A copper atom occupying a zinc lattice site (site 1 of 2) in zinc oxide ZnO (P63mc, #186) (dopant: Cu, 25%) was studied in revPBE (remark: doubtful: the moment doesn't fit the electron count, so bands are partly filled on this k-mesh), where its net spin magnetisation per cell equals 0.840 μ_B and its largest single-site spin moment (m_max) equals 0.511 μ_B.
Within PBEsol+D3, a neutral vacant aluminum site (site 5 of 5) in Al5PAs4 (R3m, #160) (supercell of 30 atoms) (remark: doubtful: the moment doesn't fit the electron count, so bands are partly filled on this k-mesh) is found to have a net spin magnetisation per cell of 0.687 μ_B and a largest single-site spin moment (m_max) of 0.412 μ_B.
Within PBE+D3(BJ), Se substituting for Cl in alpha-BeCl2 (Ibam) (25% Se) is found to have a net spin magnetisation per cell of 1 μ_B and a largest single-site spin moment (m_max) of 0.511 μ_B.
A lead atom occupying a bismuth lattice site in rhombohedral BiFeO3 (1/6 substitution) was studied in WC, where its net spin magnetisation per cell equals 1 μ_B and its largest single-site spin moment (m_max) equals 3.459 μ_B.